Computed values

DFT-PBE predicts that NbMoCN (space group R3m, #160) has a D$_{calc}$ of 8.231 g/cm³, an avg. NN distance r$_{NN}$ of 2.143 Å, a cell length a of 3.131 Å, a lattice parameter c of 15.31 Å and a mean distance between the niobium site and the 6 closest atoms of 2.200 Å.

DFT-r2SCAN gives Ga$_2$AlSbAs$_2$ (space group Cm, #8) (ε$_{biax}$ = +2% in the (001) plane) a volume of 25 Å³ per atom.

DFT-PBE gives TaVS$_5$ (space group Pmm2, #25) (remark: doubtful) a directionally averaged hole effective mass (harmonic mean) of 2.189 m_0.

DFT (LDA) predicts that iron (space group Fm$\bar{3}$m, #225) (remark: doubtful) has a c$_{44}$ of 277.6 GPa, an intraband plasma frequency ω$_p$ (isotropic average) of 8.774 eV, a direction-averaged resistivity scaling figure of merit (ρ$_{0λ}$) of 2.998 10⁻¹⁶ Ω m², a Poisson's ratio ν$_H$ in the Hill approximation of 0.260, a polycrystalline P-wave velocity of 7.949 km s⁻¹ and a transverse wave speed c$_T$ in a polycrystalline solid of 4.527 km s⁻¹. When Fe (Im-3m) is measured, the plasma energy is 4.1 eV, the Poisson's ratio is 0.28 (welded) and the longitudinal speed of sound is 5950 m/s, or 5.95 km/s (293 K). When Fe (phase not stated) is measured, the transverse speed of sound is 3240 m/s (Armco iron (commercially pure)).